DFT results

- SrPtCuGa2 (space group P4/nmm), Zn substituting for Ga (5-fold site), 25% Zn: HSE06 density of states N(E) averaged over approximately EF ± 0.4 eV 0.376 states/eV per atom
- V2Cl3Br3 (space group P-62m), point defect Cd_{V}, 1 in 6: BEEF-vdW density of states N(E) averaged over approximately EF ± 0.4 eV 0.568 states/eV per atom, DOS spin polarization near EF 98.79 %, total magnetic moment per cell 9 μ_B, highest spin magnetic moment among all atomic sites 1.882 μ_B
- YScPd (space group Pnma): WC density of states N(E) averaged over approximately EF ± 0.4 eV 1.099 states/eV per atom
- SnReS4 (space group Cm): rVV10 density of states N(E) averaged over approximately EF ± 0.4 eV 0.340 states/eV per atom, G_VRH 21.06 GPa, E_Hill 55.27 GPa, Voigt-Reuss-Hill Poisson ratio ν_VRH 0.312